Simulation summary

r²SCAN+rVV10 gives Ru(10-10) + 6.5 Cl/nm² (adsorbed on the bare surface) (0.92 nm² cell) (remark: r2SCAN+rVV10's magnetism here may be an artefact; this method missed its lab check on level shifts) an electron work function of 5.09 eV and a ΔWF vs. unmodified surface of 0.23 eV.
HISS predicts that an yttrium–hydrogen defect pair (Y_{Hf}–H_{i}) in baddeleyite-type hafnium oxide (net spin 0 μB at charge 0 and 1 μB at charge -1) (remark: one charge is never the lowest (negative U); such values missed their lab check) has a vertical absorption energy for exciting an electron from the defect at charge -1 to the conduction band of 1.36 eV.
r²SCAN+rVV10 predicts that the reaction O-H* + SiH3(NiPr2) → O-SiH3* + HNiPr2 (first ligand exchange) on dried amorphous SiO2, with strained, exposed Si and 1.4 free OH per nm² (1.45 nm² cell) (remark: one patch of a glass that a learned potential made) has a length of the newly formed Si–O bond in the product of 1.64 Å.
r²SCAN+rVV10//rev-vdW-DF2 predicts that the reaction MoCp2Cl2* → MoCpCl2* + (Cp)* on Mo(110) precovered with 9.1 NH per nm² (1.75 nm² cell) (remark: the same calculation in rev-vdW-DF2 missed its lab check on clean surfaces' barriers; the layer has a lower arrangement that the search missed; the layer rearranges into a higher form than its reference, and a lower one may exist; any barrier to entering the layer is left out; only an estimate, as no saddle converged) has an E_TS relative to the gas-phase reactant of -1.47 eV.